{"compound": "CaY3Cu4", "space_group": "R-3m", "method": "r²SCAN", "number of electrons in occupied 4d states per Y atom": 2.3, "yttrium 4d band centre (filled states only, Fermi level at zero) [eV]": -1.88, "number of electrons in occupied 3d states per Cu atom": 9.7, "copper 3d band centre (filled states only, Fermi level at zero) [eV]": -3.07}
{"compound": "orthorhombic intermetallic Nb2RhAu2", "space_group": "No. 71", "method": "r²SCAN", "450 nm reflectance [%]": 54, "550 nm reflectance [%]": 55, "633 nm reflectance [%]": 55, "650 nm reflectance [%]": 57}
{"compound": "monoclinic In2ClF", "space_group": "No. 11", "method": "r2SCAN+rVV10", "first-neighbor distance r(In–F) [Å]": 2.37, "first-neighbor distance r(In–Cl) [Å]": 2.78}
{"compound": "orthorhombic cesium magnesium tin selenide (Cs2MgSn3Se8)", "space_group": "No. 19", "method": "r2SCAN+rVV10", "average Bader volume of Cs [Å3]": 40.8, "average Bader volume of Mg [Å3]": 6.8, "average Bader volume of Sn [Å3]": 20.6, "average Bader volume of Se [Å3]": 39.3}
{"compound": "Bi5Ru2O12", "space_group": "C2/m", "method": "r²SCAN", "effective electron mass at 14° to the a direction [m0]": 1.2, "electron effective mass along [010] [m0]": 5.0, "effective electron mass at 14° to the ab-plane normal [m0]": 6.0}
{"compound": "orthorhombic mercury tin selenide (HgSnSe)", "space_group": "No. 63", "method": "r2SCAN+rVV10", "number of electrons in occupied 5d states per Hg atom": 10, "mercury 5d band centre (filled states only, Fermi level at zero) [eV]": -6.67, "number of electrons in occupied 5s states per Sn atom": 1.8, "tin 5s band centre (filled states only, Fermi level at zero) [eV]": -6.38, "number of electrons in occupied 5p states per Sn atom": 2.0, "number of electrons in occupied 4p states per Se atom": 4.5}
{"compound": "monoclinic CrNaP2S7", "space_group": "No. 5", "method": "r²SCAN", "E_hull [meV/atom]": 22, "E_coh per atom [eV per atom]": 3.56, "ρ_calc [g/cc]": 2.30}
{"compound": "C2/c clinoferrosilite (ferrous metasilicate)", "method": "r2SCAN+U", "elastic constant C44 [GPa]": 67.5, "elastic constant C55 [GPa]": 22.9, "elastic constant C66 [GPa]": 37.1, "elastic constant C15 [GPa]": 28.2, "elastic constant C25 [GPa]": 30.3, "elastic constant C35 [GPa]": 51.4}
{"compound": "monoclinic sodium copper gallium fluoride (NaCuGaF6)", "space_group": "No. 15", "method": "r2SCAN+U", "formation energy per atom [eV per atom]": -2.61}
{"compound": "monoclinic intermetallic NiRh6Pd", "space_group": "No. 12", "method": "r²SCAN", "number of electrons in occupied 3d states per Ni atom": 8.7, "nickel 3d band centre (filled states only, Fermi level at zero) [eV]": -2.22, "number of electrons in occupied 4d states per Rh atom": 8.2, "rhodium 4d band centre (filled states only, Fermi level at zero) [eV]": -2.96, "number of electrons in occupied 4d states per Pd atom": 9.1, "palladium 4d band centre (filled states only, Fermi level at zero) [eV]": -3.46}
{"compound": "orthorhombic intermetallic Ir2Cu3Zn3", "space_group": "No. 47", "method": "r²SCAN", "formation energy per atom [eV per atom]": -0.17}
{"compound": "C19H11BrN2O3", "space_group": "P-1", "method": "HSE06", "calculated minimum vertical gap between the valence and conduction bands [eV]": 3.08, "calculated E_g^SOC [eV]": 3.06}
{"compound": "rhombohedral AgBa2O2Cl", "space_group": "No. 166", "method": "r2SCAN+rVV10 shifted to the HSE06 gap", "ordinary index n_o at 589 nm (E ⊥ c)": 1.94, "refractive index n_c at 589 nm": 1.90}
{"compound": "Sr2Ag4ZnGa3", "space_group": "P-4m2", "method": "r²SCAN", "formation energy per atom [eV per atom]": -0.29}
{"compound": "monoclinic Ir2Sr2Si2B", "space_group": "No. 12", "method": "r²SCAN", "ε_2^inter(3 eV)": 10, "ε_2^inter(5 eV)": 7.8}
{"compound": "tetragonal intermetallic Mg2Ni2AgZn5", "space_group": "No. 127", "method": "r²SCAN", "V/N [Å3/atom]": 14.8}